Computed values

| Compound | Symmetry | System | Theory | Remark | Result | experiment |
|---|---|---|---|---|---|---|
| tungsten digermanide | I4/mmm | neutral interstitial hydrogen atom (H_i), 27-atom simulation cell, Ge-rich chemical potentials | GGA-PBEsol | - | formation energy 1.0 eV | - |
| AlZr2N | P63/mmc | neutral aluminum antisite on the nitrogen site (Al_N), 32-atom host supercell, chemical potentials taken from the elemental phases | PET-OMat-S (machine-learned potential) | - | formation energy 6.8 eV | - |
| Sn2CuAu (11-20) | P-3m1 | 8.6 Å thick film | PET-OMat-S (machine-learned potential) | - | surface energy 0.7 J/m2 | - |
| wurtzite AlP | P63mc | Te substituting for P, 4.17% Te | PBE+D3(BJ) | - | calculated widest gap near the Fermi level 1.825 eV; calculated gap between filled and empty levels 0.000 eV | undoped AlP (phase not stated): band gap = 2.45 eV (approximate) |
| RbCuTe | P4/nmm | (100) surface, 7.1 Å film | HSEsol | - | electron affinity 2.0 eV | - |
| Al5InN6 | Cm | neutral aluminum monovacancy (V_Al) (site 1 of 5), 36-atom host supercell, chemical potentials taken from the elemental phases | BLYP | doubtful: it includes the strain energy of another functional's geometry | formation energy 9.0 eV | - |
| Ga2In2SSe3 | P3m1 | - | PBE+D3(BJ) | - | calculated band gap 0.6 eV | - |
| VHf2Se6 | - | free-standing 2D crystal | LDA | - | work function 5.8 eV | - |
| Sn2ZrS3Se3 | Cm | free-standing 2D crystal, 1L nanosheet | LDA | doubtful | ionization energy 6.1 eV | - |
| Be2PI | R3m | sheet, 2 layers | PBE+D3(BJ) | doubtful | electron affinity 4.7 eV | - |
| AlGa4Sb5 (11-20) | R3m | 8.8 Å thick film | GGA-PBE | - | electron affinity 4.0 eV | - |
| beta-silicon nitride (0001) | - | 7.3 Å thick film | r2SCAN+D4 | - | electron affinity 3.8 eV | Si3N4 (amorphous): electron affinity = 2 eV |
| W3TaSe8 | Pmm2 | neutral tantalum antisite on the tungsten site (Ta_W) (site 1 of 3), 24-atom host supercell, chemical potentials taken from the elemental phases | SevenNet-0 (machine-learned potential) | doubtful: it includes the strain energy of another functional's geometry | formation energy -0.4 eV | - |
| 3C-silicon carbide (1 1 0) | F-43m | H-terminated 4.6 Å slab | LDA | - | surface energy relative to the bulk and H2 molecules -0.233 J/m² | - |
| SnSi3C4 | P-43m | neutral tin antisite on the silicon site (Sn_Si), 64-atom host supercell, chemical potentials taken from the elemental phases | vdW-DF2 | doubtful: it includes the strain energy of another functional's geometry | formation energy 3.7 eV | - |
| PtIrSi2 | P21/m | gallium substitutional on silicon (Ga_Si) (6-fold site), doped with 25% gallium | LDA | - | density of states within about 0.4 eV of the Fermi level 0.253 states/eV per atom | - |